{"formula": "BaCu(PO4)F", "sg": "P2_12_12_1, no. 19", "xc": "r2SCAN", "magnetic moment per atom [Bohr magnetons per atom]": 0.12}
{"formula": "ZnNi4O8", "sg": "R-3m, no. 166", "xc": "r2SCAN", "magnetic moment per atom [Bohr magnetons per atom]": 0.00}
{"formula": "SrV3O7", "sg": "Pmmn, no. 59", "xc": "r²SCAN+U", "magnetic moment per atom [Bohr magnetons per atom]": 0.00}
{"formula": "MgTi3V5O16", "sg": "P1, no. 1", "xc": "r2SCAN", "magnetic moment per atom [Bohr magnetons per atom]": 0.28}
{"formula": "Zr2Co12P7", "sg": "P-6, no. 174", "xc": "r2SCAN", "magnetic moment per atom [Bohr magnetons per atom]": 0.35}